Calculated properties

α-cristobalite SiO2(101) with 4.9 single silanols per nm², band of the C-C stretch of CH3 bonded to C (the 3rd highest in wavenumber of 3 such; 2 modes per cell) at the reacting site after the step O-H* + Mo(NtBu)2(NMe2)2 → O-Mo(NtBu)2(NMe2)* + HNMe2, 1.6 nm² cell
functional: DFT (PBEsol)
remark: not checked against measurements; the product may have lower forms
infrared intensity (per cell, field normal to the surface): 1.0 km/mol